Simulation summary

[transition-state theory on HSE06-D3(BJ)//r2SCAN+rVV10] a-HfO2 with a surface OH coverage of 6.7 per nm², tris(methylcyclopentadienyl)yttrium adsorbed on a full inhibitor layer of (dimethylamino)trimethylsilane (bound by SiMe3(NMe2) + H* → SiC3H9* + C2H7N; 2.5 per nm²), at a gas pressure of 10 Pa, in a 1.19 nm² simulation cell (remark: not checked against measurements; one patch of a glass that a learned potential made; with estimated vibrations): log10 of the equilibrium fractional coverage by the intact molecule, ignoring reactions (250 °C) = -5.5
[transition-state theory on optB88-vdW//r2SCAN+rVV10] pristine Ru(0001), bis(ethylcyclopentadienyl)ruthenium adsorbed on a full inhibitor layer of (3-aminopropyl)triethoxysilane (bound by APTES → SiC9H22NO3* + ½ H2; 1.3 per nm²), less one molecule per cell,, at a gas pressure of 10 Pa, in a 1.57 nm² simulation cell (remark: not checked against measurements; with estimated vibrations): log10 of the equilibrium fractional coverage by the intact molecule, ignoring reactions (250 °C) = 0.0
[transition-state theory on ωB97M-V//r2SCAN+rVV10] amorphous Si3N4 with 4.3 NH2 and 4.3 NH per nm², carrying the product of RuCpEt(CO)2 → RuC9H10O2* (with new covalent bonds), H2 adsorbed, at a gas pressure of 10 Pa, in a 1.16 nm² simulation cell (remark: not checked against measurements; one patch of a glass that a learned potential made; the reference surface relaxed to a lower form; the slab has a lower form): log10 of the equilibrium fractional coverage by the intact molecule, ignoring reactions (250 °C) = -7.6
[transition-state theory on r2SCAN+rVV10] bare a-Al2O3, HfCl4 adsorbed on a full inhibitor layer of aniline (bound by aniline → C6H6N* + H*; 2.7 per nm²), at a gas pressure of 10 Pa, in a 1.11 nm² simulation cell (remark: not checked against measurements; one patch of a glass that a learned potential made; with estimated vibrations): log10 of the equilibrium fractional coverage by the intact molecule, ignoring reactions (250 °C) = -3.2